DFT results

Q: What does MACE-MPA-0 (machine-learned potential) give for LaPdGe2Si (I4mm) (+2% (100) biaxial strain, out-of-plane dimension fixed) (remark: without LO-TO splitting)?
A: The highest zone-center phonon frequency is 282 cm⁻¹.

Q: What does hybrid DFT (HSE06) give for SnSiC (P-3m1) (remark: without LO-TO splitting)?
A: The highest zone-center phonon frequency is 890 cm⁻¹.